Relaxed structures from a DFT study of the reaction O-Fe(iPr-amd)* + H2S → O-Fe(SH)* + HiPr-amd (co-reactant's ligand exchange; following O-H* + Fe(iPr-amd)2 → O-Fe(iPr-amd)* + HiPr-amd; the grafted Fe is bonded to one O and one OH of the surface; iPr-amd = N,N'-diisopropylacetamidinato) on α-cristobalite SiO2(101) with 4.9 single silanols per nm²

They can include metastable forms and reference structures, such as a clean host or a free molecule. Learned potentials proposed many of the starting structures, and made any amorphous part.

A slab (C8FeH32N2O64Si32, net moment 4 μB), relaxed in r2SCAN+rVV10 with the first 40 atoms held:
139
Lattice="12.8567 0 0 -2.0524 12.6918 0 0 0 27.5" pbc="T T F"
H 7.08 2.814 6
H 3.353 5.987 6
H -0.375 9.16 6
H 8.755 12.333 6
H 1.73 0.184 6.474
H 10.859 3.357 6.474
H 7.132 6.53 6.474
H 3.405 9.703 6.474
O 5.86 1.102 7.332
O 2.133 4.275 7.332
O 11.262 7.448 7.332
O 7.535 10.621 7.332
Si 6.589 2.542 7.355
Si 2.862 5.715 7.355
Si -0.866 8.888 7.355
Si 8.264 12.061 7.355
Si 2.254 0.294 7.843
O 9.266 0.518 7.774
Si 11.383 3.467 7.843
O 5.539 3.691 7.774
Si 7.656 6.64 7.843
O 1.812 6.864 7.774
Si 3.929 9.813 7.843
O 10.942 10.037 7.774
O 0 2.816 7.898
O 9.129 5.989 7.898
O 5.402 9.162 7.898
O 1.675 12.335 7.898
Si 5.232 0.017 8.345
O 2.383 1.84 8.29
Si 1.505 3.19 8.345
O 11.512 5.013 8.29
Si 10.634 6.363 8.345
O 7.785 8.186 8.29
Si 6.907 9.536 8.345
O 4.058 11.358 8.29
O 7.806 2.577 8.414
O 4.078 5.75 8.414
O 0.351 8.923 8.414
O 9.48 12.096 8.414
Si 5.38 4.896 8.848
Si 9.106 1.719 8.852
O 10.408 2.674 8.866
O 6.681 5.851 8.862
Si 1.649 8.061 8.851
O 2.951 9.019 8.863
Si 10.779 11.237 8.855
O -0.776 12.194 8.863
O 5.224 0.663 9.83
O 1.531 3.815 9.831
O 10.662 7.007 9.822
O 6.924 10.192 9.821
O 1.461 7.426 10.323
O 8.914 1.148 10.355
O 5.211 4.332 10.351
O 10.57 10.666 10.35
O 0.077 2.143 11.248
O 9.226 5.323 11.228
O 5.465 8.518 11.209
Si 4.549 0.428 11.28
Si 0.858 3.564 11.272
Si 9.997 6.749 11.261
Si 6.263 9.923 11.26
O 1.715 11.711 11.253
O -0.168 4.771 11.595
O 8.965 7.943 11.6
O 5.234 11.115 11.634
O 3.578 1.654 11.675
Si 9.403 1.348 11.886
Si 5.685 4.567 11.88
Si 1.939 7.677 11.851
Si 11.081 10.841 11.881
O 10.868 0.73 12.129
O 3.414 7.064 12.112
O 2.066 9.246 12.143
O -0.314 10.21 12.077
O 7.148 3.942 12.152
O 9.508 2.908 12.285
O 5.82 6.133 12.256
O -1.668 12.405 12.282
O 5.747 0.446 12.389
Si 12.42 1.096 12.38
O 1.997 3.591 12.418
Si 8.7 4.302 12.379
O 11.154 6.77 12.39
Si 4.946 7.486 12.354
O 7.424 9.936 12.386
Si 1.233 10.62 12.382
Si -0.378 5.905 12.735
Si 8.746 9.072 12.743
Si 5.013 12.276 12.726
O 8.348 0.554 12.835
Si 3.357 2.802 12.808
O 4.612 3.824 12.823
O 0.895 6.896 12.816
O 10.02 10.06 12.831
O -0.232 1.784 13.846
O 8.951 5.003 13.833
O 5.154 8.204 13.808
O 1.51 11.176 13.83
H 9.87 4.983 14.139
H 0.637 1.664 14.25
O -0.729 5.185 14.157
H 6.058 8.168 14.151
O 8.391 8.35 14.162
O 4.65 11.6 14.195
O 3.089 2.209 14.285
H -0.338 4.318 14.313
H 8.738 7.461 14.298
H 4.845 10.657 14.292
H 7.015 2.062 14.514
H 3.836 1.911 14.853
H 5.922 3.394 14.898
Fe 2.581 12.13 14.992
C 6.697 2.745 15.306
H -0.901 12.312 15.371
H 7.555 3.364 15.574
H 0.199 10.112 16.006
N 5.064 1.124 16.115
H 7.685 0.42 16.396
C -0.988 12.564 16.431
H 1.104 0.959 16.536
C 6.188 1.971 16.508
N 1.426 12.37 16.668
H -1.959 12.216 16.791
C 4.115 0.775 17.014
C 7.299 1.129 17.133
C 0.103 10.388 17.058
C 0.158 11.904 17.196
H 5.845 2.701 17.254
H -0.844 10.001 17.437
H 8.126 1.759 17.47
H 0.918 9.918 17.61
H 6.929 0.559 17.989
H 3.669 2.635 17.968
C 3.826 1.59 18.239
H 0.071 12.158 18.261
H 2.946 1.226 18.762
H 4.674 1.557 18.926

A slab (FeH16O64SSi32, net moment 4 μB), relaxed in r2SCAN+rVV10 with the first 40 atoms held:
114
Lattice="12.8567 0 0 -2.0524 12.6918 0 0 0 27.5" pbc="T T F"
H 7.08 2.814 6
H 3.353 5.987 6
H -0.375 9.16 6
H 8.755 12.333 6
H 1.73 0.184 6.474
H 10.859 3.357 6.474
H 7.132 6.53 6.474
H 3.405 9.703 6.474
O 5.86 1.102 7.332
O 2.133 4.275 7.332
O 11.262 7.448 7.332
O 7.535 10.621 7.332
Si 6.589 2.542 7.355
Si 2.862 5.715 7.355
Si -0.866 8.888 7.355
Si 8.264 12.061 7.355
Si 2.254 0.294 7.843
O 9.266 0.518 7.774
Si 11.383 3.467 7.843
O 5.539 3.691 7.774
Si 7.656 6.64 7.843
O 1.812 6.864 7.774
Si 3.929 9.813 7.843
O 10.942 10.037 7.774
O 0 2.816 7.898
O 9.129 5.989 7.898
O 5.402 9.162 7.898
O 1.675 12.335 7.898
Si 5.232 0.017 8.345
O 2.383 1.84 8.29
Si 1.505 3.19 8.345
O 11.512 5.013 8.29
Si 10.634 6.363 8.345
O 7.785 8.186 8.29
Si 6.907 9.536 8.345
O 4.058 11.358 8.29
O 7.806 2.577 8.414
O 4.078 5.75 8.414
O 0.351 8.923 8.414
O 9.48 12.096 8.414
Si 5.373 4.893 8.849
Si 9.104 1.72 8.853
O 10.407 2.675 8.865
O 6.683 5.84 8.867
Si 1.652 8.069 8.856
O 2.957 9.018 8.861
Si 10.779 11.237 8.858
O -0.777 12.196 8.862
O 5.292 0.644 9.831
O 1.518 3.816 9.83
O 10.653 6.955 9.848
O 6.942 10.18 9.82
O 5.121 4.331 10.341
O 8.9 1.165 10.355
O 1.466 7.526 10.365
O 10.585 10.673 10.359
Si 4.564 0.366 11.236
O 5.542 8.454 11.214
O 1.706 11.667 11.171
O 0.003 2.188 11.254
Si 0.837 3.576 11.266
O 9.212 5.328 11.348
Si 10.014 6.735 11.311
Si 6.278 9.896 11.255
O 3.588 1.613 11.556
O -0.145 4.81 11.605
O 9.007 7.956 11.627
O 5.217 11.073 11.583
Si 9.358 1.335 11.898
Si 5.632 4.497 11.866
Si 1.952 7.768 11.895
Si 11.072 10.872 11.896
O 7.095 3.837 12
O 10.83 0.722 12.127
O 3.421 7.132 12.118
O -0.321 10.255 12.126
O 5.766 6.048 12.297
O 2.058 9.318 12.304
O -1.692 12.444 12.274
O 5.693 0.324 12.425
Si 12.375 1.117 12.38
O 9.456 2.886 12.351
O 1.998 3.544 12.392
Si 8.602 4.258 12.395
O 11.177 6.749 12.438
Si 4.974 7.456 12.368
O 7.432 9.943 12.383
Si 1.214 10.708 12.42
Si 3.34 2.713 12.715
Si 5.015 12.181 12.745
O 8.299 0.524 12.811
O 4.601 3.707 12.834
Si -0.321 5.928 12.761
O 0.912 6.963 12.842
Si 8.755 9.09 12.759
O 10.016 10.093 12.847
O 5.188 8.183 13.813
O 1.462 11.476 13.784
O -0.159 1.733 13.856
O 8.685 4.977 13.856
H 12.41 2.633 14.05
O 3.12 1.915 14.135
O -0.448 5.086 14.151
H 6.093 8.194 14.155
O 8.394 8.371 14.176
H 4.732 10.486 14.181
O 4.775 11.452 14.177
H 8.776 7.502 14.338
H 2.193 1.73 14.35
Fe 4.557 0.158 14.508
H 8.336 4.481 14.602
H -0.281 5.541 14.978
S 5.777 1.495 15.838
H 6.722 0.583 16.122

A slab (FeH16O64SSi32, net moment 4 μB), relaxed in r2SCAN+rVV10 with the first 40 atoms held:
114
Lattice="12.8567 0 0 -2.0524 12.6918 0 0 0 27.5" pbc="T T F"
H 7.08 2.814 6
H 3.353 5.987 6
H -0.375 9.16 6
H 8.755 12.333 6
H 1.73 0.184 6.474
H 10.859 3.357 6.474
H 7.132 6.53 6.474
H 3.405 9.703 6.474
O 5.86 1.102 7.332
O 2.133 4.275 7.332
O 11.262 7.448 7.332
O 7.535 10.621 7.332
Si 6.589 2.542 7.355
Si 2.862 5.715 7.355
Si -0.866 8.888 7.355
Si 8.264 12.061 7.355
Si 2.254 0.294 7.843
O 9.266 0.518 7.774
Si 11.383 3.467 7.843
O 5.539 3.691 7.774
Si 7.656 6.64 7.843
O 1.812 6.864 7.774
Si 3.929 9.813 7.843
O 10.942 10.037 7.774
O 0 2.816 7.898
O 9.129 5.989 7.898
O 5.402 9.162 7.898
O 1.675 12.335 7.898
Si 5.232 0.017 8.345
O 2.383 1.84 8.29
Si 1.505 3.19 8.345
O 11.512 5.013 8.29
Si 10.634 6.363 8.345
O 7.785 8.186 8.29
Si 6.907 9.536 8.345
O 4.058 11.358 8.29
O 7.806 2.577 8.414
O 4.078 5.75 8.414
O 0.351 8.923 8.414
O 9.48 12.096 8.414
Si 9.104 1.719 8.849
O 10.409 2.672 8.866
Si 5.378 4.894 8.855
O 6.682 5.847 8.864
Si 1.65 8.068 8.858
O 2.956 9.018 8.861
Si 10.778 11.235 8.853
O -0.78 12.196 8.863
O 5.284 0.642 9.833
O 1.503 3.799 9.842
O 10.653 7.003 9.824
O 6.937 10.184 9.817
O 8.897 1.146 10.344
O 10.566 10.649 10.341
O 5.188 4.34 10.363
O 1.456 7.523 10.365
Si 4.549 0.384 11.24
O 9.221 5.322 11.239
O 5.48 8.501 11.211
Si 6.253 9.924 11.247
O 1.68 11.69 11.183
O 0.025 2.195 11.332
Si 0.842 3.594 11.296
Si 9.977 6.754 11.263
O 3.588 1.648 11.55
O -0.136 4.83 11.63
O 8.941 7.948 11.593
O 5.219 11.126 11.562
Si 9.352 1.341 11.883
Si 5.665 4.548 11.899
Si 1.923 7.771 11.901
Si 11.051 10.839 11.877
O 10.812 0.695 12.13
O 7.138 3.945 12.137
O 3.39 7.137 12.137
O -0.34 10.233 12.103
O -1.717 12.413 12.249
O 9.494 2.899 12.277
O 5.752 6.108 12.303
O 2.039 9.325 12.292
O 5.674 0.348 12.435
Si 12.355 1.086 12.384
O 2.013 3.577 12.416
Si 8.689 4.296 12.385
O 11.132 6.793 12.395
Si 4.936 7.5 12.374
O 7.404 9.952 12.381
Si 1.186 10.709 12.415
Si 3.363 2.744 12.718
Si 8.716 9.074 12.741
Si 5.005 12.212 12.742
O 8.281 0.566 12.813
O 4.622 3.737 12.839
Si -0.385 5.97 12.761
O 0.876 6.97 12.846
O 9.992 10.063 12.828
O 8.919 4.989 13.84
O 5.152 8.241 13.813
O 1.404 11.468 13.788
O -0.231 1.747 13.861
O 3.161 1.947 14.142
H 9.816 4.939 14.196
O -0.739 5.278 14.193
H 6.049 8.214 14.174
O 8.351 8.359 14.155
H 4.762 10.491 14.166
O 4.751 11.459 14.159
H 2.241 1.729 14.343
H 8.726 7.489 14.332
Fe 4.576 0.076 14.535
H -0.154 4.591 14.521
H 12.226 1.3 14.611
H 5.083 2.346 15.939
S 5.796 1.21 16.02

A slab (FeH16O64SSi32, net moment 4 μB), relaxed in r2SCAN+rVV10 with the first 40 atoms held:
114
Lattice="12.8567 0 0 -2.0524 12.6918 0 0 0 27.5" pbc="T T F"
H 7.08 2.814 6
H 3.353 5.987 6
H -0.375 9.16 6
H 8.755 12.333 6
H 1.73 0.184 6.474
H 10.859 3.357 6.474
H 7.132 6.53 6.474
H 3.405 9.703 6.474
O 5.86 1.102 7.332
O 2.133 4.275 7.332
O 11.262 7.448 7.332
O 7.535 10.621 7.332
Si 6.589 2.542 7.355
Si 2.862 5.715 7.355
Si -0.866 8.888 7.355
Si 8.264 12.061 7.355
Si 2.254 0.294 7.843
O 9.266 0.518 7.774
Si 11.383 3.467 7.843
O 5.539 3.691 7.774
Si 7.656 6.64 7.843
O 1.812 6.864 7.774
Si 3.929 9.813 7.843
O 10.942 10.037 7.774
O 0 2.816 7.898
O 9.129 5.989 7.898
O 5.402 9.162 7.898
O 1.675 12.335 7.898
Si 5.232 0.017 8.345
O 2.383 1.84 8.29
Si 1.505 3.19 8.345
O 11.512 5.013 8.29
Si 10.634 6.363 8.345
O 7.785 8.186 8.29
Si 6.907 9.536 8.345
O 4.058 11.358 8.29
O 7.806 2.577 8.414
O 4.078 5.75 8.414
O 0.351 8.923 8.414
O 9.48 12.096 8.414
Si 9.109 1.721 8.849
O 10.408 2.678 8.865
Si 5.378 4.894 8.856
O 6.681 5.848 8.863
Si 1.649 8.063 8.853
O 2.952 9.02 8.862
Si 10.778 11.236 8.855
O -0.776 12.193 8.862
O 1.509 3.844 9.813
O 10.65 7.01 9.821
O 6.956 10.179 9.819
O 5.231 0.632 9.853
O 1.458 7.463 10.338
O 10.566 10.656 10.345
O 8.932 1.146 10.35
O 5.194 4.341 10.365
O 0.069 2.175 11.244
O 9.187 5.356 11.237
O 5.453 8.515 11.195
Si 6.26 9.914 11.238
Si 4.524 0.41 11.291
Si 0.835 3.603 11.253
Si 9.973 6.773 11.261
O 1.661 11.711 11.264
O 5.238 11.135 11.535
O -0.195 4.803 11.584
O 8.952 7.981 11.59
O 3.588 1.659 11.684
Si 9.408 1.375 11.882
Si 5.661 4.564 11.903
Si 1.917 7.705 11.874
Si 11.049 10.858 11.881
O 3.395 7.103 12.133
O -0.358 10.208 12.112
O 10.869 0.767 12.166
O 7.129 3.948 12.157
O 2.031 9.272 12.208
O -1.676 12.427 12.237
O 9.497 2.936 12.261
O 5.783 6.132 12.28
Si 12.43 1.125 12.386
O 2.008 3.656 12.356
Si 8.678 4.322 12.385
O 11.128 6.795 12.393
Si 4.934 7.501 12.36
O 7.384 9.946 12.396
Si 1.177 10.637 12.412
O 5.695 0.347 12.456
Si -0.407 5.926 12.737
Si 8.719 9.093 12.748
Si 5.046 12.246 12.675
O 8.324 0.579 12.801
Si 3.32 2.821 12.799
O 0.871 6.912 12.822
O 9.973 10.104 12.833
O 4.609 3.798 12.858
O -0.175 1.793 13.846
O 8.922 5.004 13.843
O 5.163 8.254 13.795
O 1.438 11.255 13.852
O 4.741 11.497 14.12
H 0.734 1.762 14.182
O 2.903 2.218 14.235
H 9.827 4.956 14.181
O -0.763 5.209 14.155
H 6.053 8.163 14.167
O 8.362 8.366 14.159
H 4.958 10.557 14.215
H 8.757 7.506 14.338
H -0.318 4.383 14.37
Fe 2.773 12.214 14.653
H 3.571 1.923 14.896
S 5.042 1.065 16.272
H 4.137 0.491 17.085

A slab (FeH16O64SSi32, net moment 4 μB), relaxed in r2SCAN+rVV10 with the first 40 atoms held:
114
Lattice="12.8567 0 0 -2.0524 12.6918 0 0 0 27.5" pbc="T T F"
H 7.08 2.814 6
H 3.353 5.987 6
H -0.375 9.16 6
H 8.755 12.333 6
H 1.73 0.184 6.474
H 10.859 3.357 6.474
H 7.132 6.53 6.474
H 3.405 9.703 6.474
O 5.86 1.102 7.332
O 2.133 4.275 7.332
O 11.262 7.448 7.332
O 7.535 10.621 7.332
Si 6.589 2.542 7.355
Si 2.862 5.715 7.355
Si -0.866 8.888 7.355
Si 8.264 12.061 7.355
Si 2.254 0.294 7.843
O 9.266 0.518 7.774
Si 11.383 3.467 7.843
O 5.539 3.691 7.774
Si 7.656 6.64 7.843
O 1.812 6.864 7.774
Si 3.929 9.813 7.843
O 10.942 10.037 7.774
O 0 2.816 7.898
O 9.129 5.989 7.898
O 5.402 9.162 7.898
O 1.675 12.335 7.898
Si 5.232 0.017 8.345
O 2.383 1.84 8.29
Si 1.505 3.19 8.345
O 11.512 5.013 8.29
Si 10.634 6.363 8.345
O 7.785 8.186 8.29
Si 6.907 9.536 8.345
O 4.058 11.358 8.29
O 7.806 2.577 8.414
O 4.078 5.75 8.414
O 0.351 8.923 8.414
O 9.48 12.096 8.414
Si 9.103 1.719 8.848
Si 5.38 4.895 8.846
O 10.409 2.67 8.865
O 6.681 5.849 8.865
Si 1.648 8.065 8.86
O 2.955 9.016 8.863
Si 10.776 11.239 8.854
O -0.774 12.19 8.865
O 5.253 0.647 9.833
O 1.559 3.802 9.838
O 10.679 7.007 9.821
O 6.921 10.169 9.828
O 8.875 1.147 10.337
O 5.206 4.309 10.343
O 1.449 7.501 10.362
O 10.543 10.69 10.354
O 0.142 2.084 11.232
O 9.274 5.29 11.208
O 1.839 11.579 11.228
Si 4.648 0.31 11.288
Si 0.904 3.507 11.277
Si 10.036 6.719 11.267
O 5.511 8.493 11.27
Si 6.293 9.912 11.29
O -0.122 4.695 11.632
O 9.001 7.898 11.631
O 3.584 1.481 11.69
O 5.28 11.11 11.664
Si 9.424 1.321 11.848
Si 5.735 4.526 11.857
Si 1.944 7.66 11.901
Si 11.076 10.826 11.877
O 10.889 0.66 11.97
O -0.305 10.199 11.987
O 7.199 3.901 12.089
O 3.426 7.041 12.073
O 9.583 2.881 12.246
Si 8.751 4.259 12.348
O 5.819 6.078 12.262
O 5.807 0.379 12.405
Si 12.401 1.068 12.353
O 2.083 3.507 12.402
O 11.204 6.717 12.385
Si 4.956 7.444 12.378
O 2.038 9.202 12.358
O 7.481 9.915 12.384
Si 1.217 10.598 12.385
O -1.667 12.375 12.354
Si 3.444 2.711 12.707
O 8.403 0.57 12.841
O 4.691 3.713 12.806
Si -0.351 5.834 12.763
O 0.93 6.814 12.843
Si 8.779 9.035 12.767
O 10.066 10.013 12.846
Si 5.096 12.248 12.81
O 12.527 1.858 13.765
O 8.951 4.952 13.81
O 1.352 11.333 13.796
O 5.074 8.078 13.865
O 3.323 1.987 14.217
H -0.449 4.168 14.244
H 9.847 4.911 14.172
O -0.701 5.098 14.174
H 5.958 8.259 14.206
O 8.438 8.331 14.192
H 8.725 7.42 14.315
O 4.973 11.624 14.293
H 4.29 10.964 14.444
H -0.042 1.353 14.559
Fe 2.672 0.062 14.667
H 3.513 2.55 14.976
H -1.539 11.775 15.936
S 1.044 0.293 16.191

A slab (FeH16O64SSi32, net moment 4 μB), relaxed in r2SCAN+rVV10 with the first 40 atoms held:
114
Lattice="12.8567 0 0 -2.0524 12.6918 0 0 0 27.5" pbc="T T F"
H 7.08 2.814 6
H 3.353 5.987 6
H -0.375 9.16 6
H 8.755 12.333 6
H 1.73 0.184 6.474
H 10.859 3.357 6.474
H 7.132 6.53 6.474
H 3.405 9.703 6.474
O 5.86 1.102 7.332
O 2.133 4.275 7.332
O 11.262 7.448 7.332
O 7.535 10.621 7.332
Si 6.589 2.542 7.355
Si 2.862 5.715 7.355
Si -0.866 8.888 7.355
Si 8.264 12.061 7.355
Si 2.254 0.294 7.843
O 9.266 0.518 7.774
Si 11.383 3.467 7.843
O 5.539 3.691 7.774
Si 7.656 6.64 7.843
O 1.812 6.864 7.774
Si 3.929 9.813 7.843
O 10.942 10.037 7.774
O 0 2.816 7.898
O 9.129 5.989 7.898
O 5.402 9.162 7.898
O 1.675 12.335 7.898
Si 5.232 0.017 8.345
O 2.383 1.84 8.29
Si 1.505 3.19 8.345
O 11.512 5.013 8.29
Si 10.634 6.363 8.345
O 7.785 8.186 8.29
Si 6.907 9.536 8.345
O 4.058 11.358 8.29
O 7.806 2.577 8.414
O 4.078 5.75 8.414
O 0.351 8.923 8.414
O 9.48 12.096 8.414
Si 9.107 1.721 8.848
O 10.408 2.675 8.865
Si 5.375 4.892 8.857
O 6.68 5.845 8.864
Si 1.648 8.065 8.853
O 2.954 9.017 8.865
Si 10.78 11.239 8.851
O -0.774 12.195 8.862
O 5.28 0.647 9.83
O 1.538 3.836 9.821
O 10.627 7.001 9.828
O 6.941 10.155 9.834
O 8.922 1.14 10.347
O 1.432 7.491 10.346
O 10.583 10.673 10.348
O 5.167 4.33 10.359
O 0.064 2.18 11.217
O 1.745 11.655 11.193
Si 4.577 0.375 11.251
Si 0.863 3.589 11.261
O 9.18 5.364 11.283
Si 9.976 6.776 11.287
O 5.511 8.466 11.258
Si 6.291 9.883 11.28
O 3.572 1.587 11.584
O -0.145 4.798 11.601
O 8.977 7.995 11.644
O 5.258 11.098 11.598
Si 9.415 1.37 11.871
Si 5.639 4.508 11.901
Si 1.913 7.692 11.88
Si 11.081 10.894 11.874
O 10.878 0.754 12.132
O 7.115 3.893 12.107
O 3.383 7.062 12.087
O -0.318 10.253 12.099
O -1.636 12.464 12.235
O 9.502 2.93 12.25
O 5.737 6.062 12.327
O 2.042 9.254 12.269
O 5.736 0.367 12.401
Si 12.427 1.138 12.361
O 2.021 3.572 12.392
Si 8.649 4.3 12.391
O 11.157 6.779 12.389
Si 4.919 7.454 12.386
O 7.425 9.936 12.427
Si 1.222 10.653 12.376
Si 3.333 2.694 12.745
Si 5.051 12.267 12.679
O 8.358 0.563 12.813
O 4.603 3.689 12.841
Si -0.39 5.91 12.757
O 0.88 6.91 12.846
Si 8.786 9.122 12.801
O 10.021 10.158 12.838
O -0.21 1.826 13.823
O 5.169 8.22 13.793
O 1.521 11.368 13.786
O 8.787 4.927 13.878
O 2.997 1.926 14.141
H 3.257 0.996 14.197
H 0.689 1.778 14.176
H 9.676 5.098 14.212
O -0.729 5.18 14.168
O 4.787 11.521 14.163
H -0.418 4.277 14.294
O 8.678 8.484 14.279
H 8.009 7.811 14.43
H 5.461 10.864 14.394
H 4.55 8.192 14.545
Fe 2.944 10.804 14.821
S 3.23 9.112 16.249
H 4.161 9.741 16.993
